* Bi2ScFeO6 [R3], 1 + 1 superlattice: SevenNet-l3i5 (machine-learned potential) elastic Debye temperature 343.0 K
* Cs2HgPbF6 [P4/mmm, #123], m/n superlattice, m = 1, n = 1: GGA-PBE elastic Debye temperature 197.5 K
* ordered GaSb0.5As0.5 [P-4m2, #115], m/n superlattice, m = 2, n = 2: PET-OMAD-S (machine-learned potential) elastic Debye temperature 266.1 K
* ordered Al0.5Ga0.5P [P-4m2, #115], m/n superlattice, m = 3, n = 3: MACE-MPA-0+D3(BJ) (machine-learned potential) elastic Debye temperature 437.4 K
* Ti2NbVSi3Pd [Pmm2, #25], m/n superlattice, m = 1, n = 1: PET-OMAD-S (machine-learned potential) (remark: doubtful: it relaxed to a cell whose proportions differ from the given one's by over 8%) elastic Debye temperature 422.0 K
* Ga3AlN2SbP [Cm, #8], m/n superlattice, m = 1, n = 1: MACE-MPA-0 (machine-learned potential) elastic Debye temperature 278.5 K
* ordered AlSb0.5As0.5 [P-4m2, #115], m/n superlattice, m = 1, n = 1: PET-MAD-S 1.6 (machine-learned potential) elastic Debye temperature 322.6 K
* Th2N2BrCl [P4mm, #99], m/n superlattice, m = 1, n = 1: PET-MAD-S 1.6 (machine-learned potential) elastic Debye temperature 267.8 K
* AgNi2In [P4/mmm, #123]: GGA-PBE elastic Debye temperature 316.9 K
* Fe2TeSeS2 [Pm, #6], m/n superlattice, m = 1, n = 1: MACE-MPA-0 (machine-learned potential) elastic Debye temperature 406.2 K
* ordered Sc0.5In0.5N [P3m1, #156], m/n superlattice, m = 1, n = 1: GGA-PBEsol elastic Debye temperature 406.3 K
* FeMnPdNi [Pmmm]: MACE-MPA-0 (machine-learned potential) elastic Debye temperature 407.6 K
* Ti2NbVCr2N6 [P3m1, #156], m/n superlattice, m = 1, n = 1: PET-OMat-S (machine-learned potential) elastic Debye temperature 694.5 K
* ZrTaGe2Si2 [C2, #5], m/n superlattice, m = 1, n = 1: PET-MAD-S 1.6 (machine-learned potential) elastic Debye temperature 448.6 K
* MgGeAsP [I212121, #24], m/n superlattice, m = 1, n = 1: MACE-MPA-0 (machine-learned potential) elastic Debye temperature 288.5 K
* CuGaSeS [P-4, #81], m/n superlattice, m = 2, n = 2: GGA-PBE elastic Debye temperature 309.6 K